Simulation summary

- NbN in Fm-3m, in compression along [100], other stresses relaxed: r2SCAN (remark: in r2SCAN the structure is unstable, or nearly so, even before it's strained) interatomic distance of the most elongated Nb-N neighbor pair at 22% strain in compression 2.425 angstrom, interatomic distance of the most elongated Nb-N neighbor pair at 23% strain in compression 2.457 angstrom, interatomic distance of the most elongated Nb-N neighbor pair at 23.5% strain in compression 2.474 angstrom, interatomic distance of the most elongated Nb-N neighbor pair at 24% strain in compression 2.504 angstrom, interatomic distance of the most elongated Nb-N neighbor pair at 24.9% strain in compression 2.549 angstrom, interatomic distance of the most elongated Nb-N neighbor pair at 26% strain in compression 2.602 angstrom
- cubic BAs, Ni_{B}, net spin 2 μB at charge -1 and 1 μB at charge -2: HISS (remark: such values missed their lab check) emission FWHM at 0 K for electron capture in charge state -1 0.11 eV, PL band width W(0 K) for hole capture by the -2 state 0.13 eV
- β-Ga₂O₃ in C2/m, No. 12, nearest-neighbor Mg_{Ga}–Gaᵢ pair, charge +1, spin 1/2, on the Ga site with 6 O at a mean 2.00 Å, about C1 symmetry, nucleus: Ga with 4 O at 1.82 to 2.21 Å and 1 Ga at 2.48 Å, part of the defect and with the most spin: HSE06 (remark: this charge is never the stable one; the isotropic part lacks core polarization) gallium-69 hyperfine parameter along the principal axis of weakest coupling 2243 MHz, ⁶⁹Ga principal hyperfine coupling constant (second largest in magnitude) 2247 MHz, gallium-69 hyperfine parameter along the principal axis of strongest coupling 2474 MHz
- Ru in bcc Mo (at the Σ3 (110) twist GB), substituting for Mo, 2.37 solute atoms per nm²: PBEsol + Landauer transport (remark: the same calculation in r2SCAN missed its lab check on pure metals' clean boundaries; may not be converged) solute-induced increase in specific grain boundary resistance 0.005 fΩ m², specific resistance 0.747 fΩ m², mean electron reflectance 47.2 %, Landauer conductance per unit area 0.6322 ×10¹⁵ S/m²
- wurtzite BeO in P63mc, Br migration by the interstitial mechanism, path: the lowest for long-range travel within one plane, charge +1: HSE06 (remark: a rival form or path lies close; not checked against measurements) migration volume ΔV_m = ∂E_m/∂P -0.7 Å³, strain derivative of the migration barrier for biaxial strain in the (001) plane (tensile positive) -13 meV/%, minimum strain derivative of the migration barrier over orientations, uniaxial stress along [100] (tensile strain positive) -52 meV/%, (∂E_m/∂ε)_max over orientations, uniaxial stress along [100], tension positive 29 meV/%
- the aqueous cleavage of the Hf-O bond of Hf(OH)3-OY(OH)2(H2O) (a cluster model of doped or mixed HfO2) by H3PO4, 3 further explicit waters, etchant at 1 mol/L, a path on which the metal first binds the new group: r2SCAN-D4/SMD//B3LYP-D4 (remark: this method missed its lab check; in ωB97M-V/SMD it lies below a neighboring minimum, so is no barrier from that side; includes the metal's uptake of water; the metal may hold too few waters; forms with a further bridge, which can be much lower, were left out) Gibbs energy ΔG of transition state 2 (transfer of hydrogen) relative to the infinitely separated reactants at 25 °C -165.9 kJ mol⁻¹
- the aqueous conversion of [La(C2H3O2)(OH)(H2O)7]⁺ (capped square antiprismatic, singlet, ligand bound by 1 carboxyl O) to [La(C2H3O2)(OH)(H2O)6]⁺ (dodecahedral, singlet, ligand bound by 1 carboxyl O), balanced by liquid water; ligand, in any protonation state: acetate: LC-ωPBE-D3(BJ)/SMD//B3LYP-D4 with no outer waters (remark: not checked against measurements) standard free energy change ΔG° at 25 °C -5.8 kJ mol⁻¹
- O-deficient orthorhombic Pca2_1 ZrO₂ with uncompensated vacancies on 1.56% of the O sites, clamped to the polar phase's (001) plane at 0% biaxial strain, in its own lowest orientation, Zr32O63 cell: HSE06 on r2SCAN+rVV10 geometries (remark: not checked against measurements) highest occupied electronic level measured from that of the polar Pca2_1 film, with energies lined up at the anions 0.00 eV, conduction band minimum relative to that of the polar Pca21 film (aligned at the anions) 0.00 eV
- wurtzite Al₀.₇₅Sc₀.₂₅N co-doped with Ca (8.33% of cation sites) and Ti (8.33% of cation sites), stress-free, one quasi-random Al28Sc12Ti4Ca4N48 cell, lowest unconstrained path found for polarization reversal in 48 formula units: r2SCAN+rVV10 (remark: not checked against measurements) switching barrier E_b 60.3 meV per formula unit
- GaN(10-10), with one NH2 on each top Ga and one H on each top N, reaction N-H* + GaCl3 → N-GaCl2* + HCl (first ligand exchange), 0.99 nm² cell: r2SCAN+rVV10 change in slab dipole per cell along the outward normal from before to after the step, once any volatile product has left -0.75 e Å
- WC in P-6m2, No. 187, WC-type structure, in biaxial tension in (0001), equal strains in the plane, free along its normal: r2SCAN length of the most stretched W–C bond at 0% biaxial strain 2.199 angstrom, length of the most stretched W–C bond at 0.8% biaxial strain 2.207 angstrom, length of the most stretched W–C bond at 2% biaxial strain 2.219 angstrom, length of the most stretched W–C bond at 4% biaxial strain 2.240 angstrom, length of the most stretched W–C bond at 6% biaxial strain 2.261 angstrom, length of the most stretched W–C bond at 8% biaxial strain 2.283 angstrom
- diamond cubic Si in Fd-3m, Sb on Si's site next to Se on Si's site, charge 0, spin 1/2, about C3v symmetry, nucleus: Si with 4 Si at 2.36 Å, 3.67 Å from the atom with the most spin, mean of 6 alike: DD-PBE0 on HSE06 geometries (remark: probably depends on the cell's size; the isotropic part lacks core polarization) Fermi-contact hyperfine coupling a for silicon-29 -13.0 MHz, ²⁹Si dipolar hyperfine coupling T (A∥ = a_iso + 2T) -0.61 MHz
- Ge, nearest-neighbor Bi_{Ge}–S_{Ge} pair, in its lowest form at each charge: HSE06 lowest principal value of the elastic dipole tensor for q = -1, E_F = E_VBM (positive = expansive) 2.0 eV, middle principal elastic dipole moment at charge -1, Fermi level at VBM (sign convention: positive expands the crystal) 4.7 eV, largest elastic dipole eigenvalue at charge -1, Fermi energy at the valence-band maximum (positive if the lattice expands) 13.5 eV
- MgO in Fm-3m, B on Mg's site next to Li on Mg's site, in its lowest form at each charge: HSE06 (remark: the supercell may bias an open shell's anisotropy; a charge isn't stable at this strain; not checked against measurements) change in defect formation energy at +2% biaxial strain in the (001) plane, most favorable orientation, charge state -1, Fermi level at the VBM -131 meV
- In-Ga-Zn oxide (amorphous, 1:4:1 metal atomic ratio), 12 O atoms (those within 4 Å of the defect) at an O vacancy holding one H (charge +1; as H on metal; the missing O was bonded to 3 Ga; nearest metals Ga at 1.7 Å, Ga at 1.9 Å, Ga at 2.4 Å, Ga at 3.6 Å and Ga at 3.8 Å): r2SCAN (remark: not checked against measurements; a learned potential made the glass; without the cell's charged background, about 0.2 eV higher per unit of positive charge) mean initial-state chemical shift in O 1s binding energy with respect to the same sites in the defect-free host 0.27 eV
- Ta/W(110) (single adatom, 3% biaxial compression): RPBE (remark: the same calculation in r2SCAN+rVV10 missed its lab check on metal adatoms) adsorption energy referenced to the isolated gas-phase atom (negative if bound) -6.587 eV